Simulation summary

[HSE06 hybrid DFT] La2FeZnC (P4/mmm), Ga atom occupying a Zn lattice site (GaZn), 16.7% Ga-doped: density of states within about 0.4 eV of the Fermi energy = 0.548 states/eV per atom, DOS spin polarization near EF = 9.47 %, total magnetization of the cell = 12.83 μB, maximum local spin moment = 2.786 μB
[HSE06 hybrid DFT] Ca2CdO3(001) (Immm), 20.0 Å thick film: calculated E_gap = 2.62 eV
[DFT (PBEsol)] Au9CuIn2 (P4/mmm), Hg atom occupying an Au lattice site (HgAu) (site 3 of 4), 1 of 18 replaced: substitution energy E_sub = 0.46 eV
[DFT (PBEsol)] In3Au2SbP4 (Cm): density of states within about 0.4 eV of the Fermi energy = 0.463 states/eV per atom
[PBEsol+D3(BJ)] CuSiO3 (Pmma), As atom occupying a Cu lattice site (AsCu), 1 of 6 replaced (remark: not the ground state; doubtful: the moment doesn't fit the electron count, so bands are partly filled on this k-mesh): total magnetization of the cell = 3.134 μB, maximum local spin moment = 0.552 μB
[DFT (PBEsol)] CrMoAs2(010) (Pmc2_1), 6.2 Å thick film: calculated E_gap = 0.00 eV
[MACE-MPA-0+D3(BJ) (machine-learned potential)] La6BiSbO6 (Cm): B0 = 81 GPa
[DFT (PBEsol)] LaLuSc2Se6 (P3m1), neutral La-on-Sc antisite (LaSc) (site 2 of 2), supercell size: 30 atoms, reference: pure elements: defect formation energy = -1.08 eV